Simulation summary

formula  symmetry  case  theory  remark  result
tetragonal Zn3Li2S4  No. 111  -  DFT-r2SCAN  -  E_form -1.09 eV per atom
tetragonal AuHf4H4  No. 115  no spin  DFT-r2SCAN  -  E_form -0.49 eV per atom
orthorhombic ZrSc2N2  No. 71  -  DFT-r2SCAN  -  crystal density 4.90 g/cc; decomposition energy ΔEd (compound minus competing phases) 68 meV per atom; cohesive energy (E_coh) 6.35 eV per atom; density of states at the Fermi energy 0.51 per eV per atom
hexagonal LiBC(11-20) surface  No. 194  -  band alignment in G0W0 (on r²SCAN's bands)  about 0.9 eV more on a face of like energy  IP (G0W0) 4.62 eV; electron affinity from one-shot GW 2.91 eV